DFT results

| Compound | Symmetry | System | measured | Method | Remark | E_surf [J m-2] |
|---|---|---|---|---|---|---|
| B2Ti2W | P4/mbm, No. 127 | (211) facet | - | r²SCAN | - | 3.15 |
| Ga9Ru5Sm2 | I4/mmm, No. 139 | (111) facet | - | r²SCAN | - | 1.65 |
| 27R-silicon carbide | - | (11-23) facet | SiC (phase not stated): mean surface energy 2.8 J/m² (ceramic) | r²SCAN | may be polar | 3.31 |
| cesium osmiamate | Pnma, No. 62 | (110) facet | - | r²SCAN | - | 0.16 |
| Y2Si2O7 | P21/c | (100) surface | - | r²SCAN | - | 1.13 |
| PbPt5Si | P4/mmm, No. 123 | (001) facet | - | r²SCAN | - | 1.31 |
| Sr2Sn | Pnma | (112) surface | - | r²SCAN+rVV10 | - | 0.74 |
| O3Rb4Sn | Pbca, No. 61 | (001) facet | - | r²SCAN+rVV10 | - | 0.31 |